a-W50Si20N30, non-spin-polarized | RPBE on rescaled r2SCAN cells (remark: not checked against measurements; a learned potential made the glass) | mass-to-volume ratio 12.67 g/cc
otherwise clean Si(001)-2×1, reaction Ge2H5* → GeH2* + GeH3* (decomposition of an adsorbed fragment; the group's GeH3 moves to a surface Si atom that is two bonds from its site, and its Ge atom bonds to a surface Si atom that is three or more bonds from its site) at the two atoms of one dimer (Si-Ge2H5 and Si-H), 2.36 nm² cell | rev-vdW-DF2//r2SCAN+rVV10 (remark: not checked against measurements; the surface rearranged as it relaxed) | reaction energy for forming the product at the most favorable site found -0.74 eV
gas-phase reaction Al(EtCp)3 → Al(EtCp)2 + EtCp | ωB97M(2)//PBE0-D3(BJ) (remark: not checked against measurements) | bond dissociation energy at 298 K (as an enthalpy) 274.9 kJ/mol
the reaction CH2CHCH(CH2)O* + O* → CH2CH(O)CHCH* + OH* on Mo(110) | rev-vdW-DF2 (remark: not checked against measurements) | ΔE of reaction with adsorbates at infinite separation 0.49 eV